DFT results

[transition-state theory on rev-vdW-DF2//r2SCAN+rVV10] amorphous Al₂O₃ surface bearing 7.2 OH groups per nm², reaction [C6H6N]* + MoOF4 → F* + [C6H6N]MoOF3 at a full inhibitor layer of aniline (bound by aniline + OH* → C6H6N* + H2O; 4.5 per nm²), less one molecule per cell,, 1.11 nm² slab cell, gas phase at 10 Pa (remark: not checked against measurements; from a constrained structure, not a true saddle; in the adsorbed product the ligand only bridges to the surface; its electronic state is in doubt; one patch of a glass that a learned potential made; the slab has a lower form; with estimated vibrations): decadic logarithm of the reverse reaction rate constant, k in s⁻¹, at 400 °C = 11.3
[transition-state theory on HSE06-D3(BJ)//r2SCAN+rVV10] amorphous HfO₂ surface bearing 6.7 OH groups per nm², reaction [C5H7O2]* + HfCl4 → Cl* + [C5H7O2]HfCl3* at a full inhibitor layer of acetylacetone (enol) (bound by Hacac + OH* → C5H7O2* + H2O; 3.3 per nm²), 1.19 nm² slab cell, gas phase at 10 Pa (remark: not checked against measurements; from a constrained structure, not a true saddle; in the adsorbed product the ligand only bridges to the surface; one patch of a glass that a learned potential made; the top may be a constrained point on the way into the layer; with estimated vibrations): decadic logarithm of the reverse reaction rate constant, k in s⁻¹, at 250 °C = -0.2
[transition-state theory on optB88-vdW//r2SCAN+rVV10] bare (110) face of tungsten, reaction HfCp2Cl2 → Hf(C5H5)2Cl* + Cl* (HfCp2Cl2 = dichlorobis(cyclopentadienyl)hafnium) at a full inhibitor layer of acetylacetone (enol) (bound by Hacac → C5H7O2* + ½ H2; 2.7 per nm²), 1.48 nm² slab cell, gas phase at 10 Pa (remark: not checked against measurements; a product has no bond to the surface, and might desorb; other bonds change too; the inhibitors move aside, over an unknown barrier; with estimated vibrations): decadic logarithm of the reverse reaction rate constant, k in s⁻¹, at 250 °C = 12.9
[transition-state theory on r2SCAN+rVV10] clean TiN(100) surface, reaction Ru(chd)(CO)3 → Ru(chd)(CO)2* + CO* (Ru(chd)(CO)3 = tricarbonyl(1,3-cyclohexadiene)ruthenium) at a full inhibitor layer of acetic acid (bound by AcOH → C2H3O2* + ½ H2; 5.6 per nm²), less one molecule per cell,, 1.78 nm² slab cell, gas phase at 10 Pa (remark: not checked against measurements; from a constrained structure, not a true saddle; its electronic state is in doubt; with estimated vibrations): decadic logarithm of the reverse reaction rate constant, k in s⁻¹, at 250 °C = 8.2
[transition-state theory on HSE06-D3(BJ)//r2SCAN+rVV10] methylated amorphous SiO₂ as a model for SiOCH, with 2.8 Si–CH₃ nm⁻² and 1.4 OH nm⁻², reaction Ru(chd)(CO)3 → Ru(chd)(CO)2* + CO (Ru(chd)(CO)3 = tricarbonyl(1,3-cyclohexadiene)ruthenium) at a full inhibitor layer of (dimethylamino)trimethylsilane (bound by SiMe3(NMe2) + H* → SiC3H9* + C2H7N; 0.7 per nm²), 1.45 nm² slab cell, gas phase at 10 Pa (remark: not checked against measurements; a product has no bond to the surface, and might desorb; one patch of a glass that a learned potential made; the slab may have a lower form; with estimated vibrations): decadic logarithm of the reverse reaction rate constant, k in s⁻¹, at 250 °C = 12.3, Ea,des of the gaseous product at 250 °C (Arrhenius) = 0.20 eV, log10[k_des(product) (s⁻¹)] at 250 °C = 12.7
[transition-state theory on r2SCAN+rVV10] bare (110) face of molybdenum, reaction acetone → C3H5O* + H* (by C-H scission), 1.12 nm² slab cell, gas phase at 10 Pa (remark: this method missed its lab check on sticking probabilities): decadic logarithm of the reverse reaction rate constant, k in s⁻¹, at 250 °C = 2.9, log10 of the probability of reaction per gas-surface collision at 250 °C = 0.0
[transition-state theory on rev-vdW-DF2//r2SCAN+rVV10] bare (0001) face of ruthenium, reaction MoO2Cl2 → MoO2Cl2* (between the inhibitors) at a full inhibitor layer of butanethiol (bound by BuSH → C4H9S* + ½ H2; 5.7 per nm²), less one molecule per cell,, 1.57 nm² slab cell, gas phase at 10 Pa (remark: not checked against measurements; from a constrained structure, not a true saddle; the top may be a constrained point on the way into the layer; with estimated vibrations): decadic logarithm of the reverse reaction rate constant, k in s⁻¹, at 400 °C = -3.9, log10 of the probability of reaction per gas-surface collision at 400 °C = -3.3
[transition-state theory on optB88-vdW//r2SCAN+rVV10] amorphous Si₂N₂O substrate exposing 1.7 NH₂, 3.4 OH and 3.4 NH sites per square nanometer, reaction N-H* + PCl3 → N-PCl2* + HCl, 1.18 nm² slab cell, gas phase at 10 Pa (remark: r2SCAN+rVV10 missed its lab check on sticking probabilities; its edge-sharing tetrahedra may be unusually reactive; one patch of a glass that a learned potential made; the adsorbed by-product has given its proton to another atom; the saddle covers only part of the step; the slab has a lower form): decadic logarithm of the reverse reaction rate constant, k in s⁻¹, at 250 °C = 0.6
[transition-state theory on r2SCAN+rVV10] β-Si₃N₄(0001) with 6.0 × 10¹⁴ cm⁻² OH and 6.0 × 10¹⁴ cm⁻² NH, reaction O-H* + HfCpCl3 → O-Hf(C5H5)Cl2* + HCl (HfCpCl3 = trichloro(cyclopentadienyl)hafnium), 1.50 nm² slab cell, gas phase at 10 Pa (remark: this method missed its lab check on sticking probabilities; the slab has a lower form): decadic logarithm of the reverse reaction rate constant, k in s⁻¹, at 250 °C = 12.2, log10 of the probability of reaction per gas-surface collision at 250 °C = -4.8
[transition-state theory on rev-vdW-DF2//r2SCAN+rVV10] bare C54-TiSi₂(001) slab, reaction HfCp(NMe2)3 → Hf(C5H5)(NMe2)2* + NMe2* (HfCp(NMe2)3 = (cyclopentadienyl)tris(dimethylamido)hafnium), 1.57 nm² slab cell, gas phase at 10 Pa (remark: this method missed its lab check on sticking probabilities; a higher saddle may lie on the way; other bonds change too; the slab has a lower form): decadic logarithm of the reverse reaction rate constant, k in s⁻¹, at 250 °C = 9.6
[transition-state theory on rev-vdW-DF2//r2SCAN+rVV10] bare (111) face of copper, reaction Hf(NO3)4 → HfN4O12* (with its ring open) at a full inhibitor layer of butanethiol (bound by BuSH → C4H9S* + ½ H2; 6.1 per nm²), less one molecule per cell,, 1.48 nm² slab cell, gas phase at 10 Pa (remark: not checked against measurements; from a constrained structure, not a true saddle; the inhibitors move aside, over an unknown barrier; the top may be a constrained point on the way into the layer; with estimated vibrations): decadic logarithm of the reverse reaction rate constant, k in s⁻¹, at 250 °C = -4.7, log10 of the probability of reaction per gas-surface collision at 250 °C = -20.3
[transition-state theory on rev-vdW-DF2//r2SCAN+rVV10] m-ZrO₂(1̄11) hydroxylated with 4.5 bridging OH nm⁻², reaction O-H* + Si(nPr)(OMe)3 → O-Si(nPr)(OMe)2* + MeOH (Si(nPr)(OMe)3 = trimethoxy(propyl)silane), 1.33 nm² slab cell, gas phase at 10 Pa (remark: this method missed its lab check on sticking probabilities): decadic logarithm of the reverse reaction rate constant, k in s⁻¹, at 250 °C = 8.0, log10 of the probability of reaction per gas-surface collision at 250 °C = 0.0
[transition-state theory on optB88-vdW//r2SCAN+rVV10] wurtzite CoO(0001) with 5.7 bridging OH per nm² (a model of cobalt's native oxide), reaction MoCl5 → MoCl4* + Cl* at a full inhibitor layer of acetylacetone (enol) (bound by Hacac + OH* → C5H7O2* + H2O; 2.8 per nm²), 1.40 nm² cell, gas at 10 Pa (remark: not checked against measurements; a higher saddle may lie on the way; from a constrained structure, not a true saddle; its electronic state is in doubt; other bonds change too; this method nearly closes the oxide's gap; with estimated vibrations): decadic logarithm of the reverse reaction rate constant, k in s⁻¹, at 400 °C = 8.9
[transition-state theory on optB88-vdW//r2SCAN+rVV10] bare (0001) face of cobalt, reaction MoCl5 → MoCl4* + Cl* at a full inhibitor layer of acetylacetone (enol) (bound by Hacac → C5H7O2* + ½ H2; 2.7 per nm²), 1.47 nm² slab cell, gas phase at 10 Pa (remark: not checked against measurements; a product has no bond to the surface, and might desorb; each molecule is taken to wait as the bound ion; from a constrained structure, not a true saddle; the top may be a constrained point on the way into the layer; with estimated vibrations): decadic logarithm of the reverse reaction rate constant, k in s⁻¹, at 400 °C = 10.5
[transition-state theory on rev-vdW-DF2//r2SCAN+rVV10] bare NiSi(010), in the setting Pnma, whose b is the shortest axis, reaction RuO4 → RuO3* + O*, 1.13 nm² cell, gas at 10 Pa (remark: this method missed its lab check on sticking probabilities; a higher saddle may lie on the way; a structure isn't fully relaxed; other bonds change too; the slab has a lower form): decadic logarithm of the reverse reaction rate constant, k in s⁻¹, at 250 °C = -0.4, log10 of the probability of reaction per gas-surface collision at 250 °C = 0.0
[transition-state theory on rev-vdW-DF2//r2SCAN+rVV10] amorphous Ta2O5 with 4.7 OH per nm², reaction O-H* + MoO2Cl2 → O-MoO2Cl* + HCl at a full inhibitor layer of acetic acid (bound by AcOH + OH* → C2H3O2* + H2O; 3.9 per nm²), less one molecule per cell,, 1.27 nm² cell, gas at 10 Pa (remark: not checked against measurements; from a constrained structure, not a true saddle; one patch of a glass that a learned potential made; other bonds change too; the slab has a lower form; with estimated vibrations): decadic logarithm of the reverse reaction rate constant, k in s⁻¹, at 400 °C = 8.9
[transition-state theory on HSE06-D3(BJ)//r2SCAN+rVV10] amorphous MoO₃ with an OH density of 4.1 nm⁻², as a model of native Mo oxide, reaction O-H* + HfI4 → O-HfI3* + HI, 1.46 nm² slab cell, gas phase at 10 Pa (remark: r2SCAN+rVV10 missed its lab check on sticking probabilities; one patch of a glass that a learned potential made): decadic logarithm of the reverse reaction rate constant, k in s⁻¹, at 250 °C = 8.2, log10 of the probability of reaction per gas-surface collision at 250 °C = 0.0
[transition-state theory on HSE06-D3(BJ)//r2SCAN+rVV10] H-terminated 4H-SiC(0001) (one H per surface Si atom), reaction Si-H* + MoOCl4 → Si-Cl* + MoHOCl3, 0.98 nm² slab cell, gas phase at 10 Pa (remark: r2SCAN+rVV10 missed its lab check on sticking probabilities; on the hexagonally stacked one of this polytype's two terraces; with estimated vibrations): decadic logarithm of the reverse reaction rate constant, k in s⁻¹, at 250 °C = -9.0, log10 of the probability of reaction per gas-surface collision at 250 °C = -16.0
[transition-state theory on optB88-vdW//r2SCAN+rVV10] model native oxide of Cu: Cu₂O(100), bridging OH coverage 5.6 per nm², reaction O-H* + Hf(OtBu)4 → O-Hf(OtBu)3* + tBuOH (Hf(OtBu)4 = tetrakis(tert-butoxo)hafnium), 1.43 nm² slab cell, gas phase at 10 Pa (remark: r2SCAN+rVV10 missed its lab check on sticking probabilities; crowded by its periodic images): decadic logarithm of the reverse reaction rate constant, k in s⁻¹, at 250 °C = 5.8, log10 of the probability of reaction per gas-surface collision at 250 °C = -0.1